First-principles data

Formula & Symmetry & Theory & Result \\
\hline
trigonal CsAc(SeO$_4$)$_2$ & P-3 & r2SCAN meta-GGA & hull distance 33 meV per atom; atomization energy per atom 4.36 eV per atom; ρ$_{calc}$ 4.22 g/cm3; ΔE$_f$ with SOC -1.689 eV per atom \\
orthorhombic Ba$_2$ZnZrSe$_5$ & Cmc2$_1$ & r2SCAN+rVV10 & hull distance 24 meV per atom; atomization energy per atom 4.64 eV per atom; ρ$_{calc}$ 5.49 g/cm3 \\